Computed values

When solid Cr(C13H14)(CO)3 (C13H14 has SMILES C=CCC1C(C)=Cc2ccccc21) (molecular crystal, space group P21/c, 4 formula units per primitive cell) is calculated with rev-vdW-DF2, the mean Cr-C bond length is 2.097 Å, the shortest intermolecular C-C contact is 3.21 Å, the shortest intermolecular O-H contact is 2.37 Å and the shortest intermolecular C-H contact is 2.69 Å.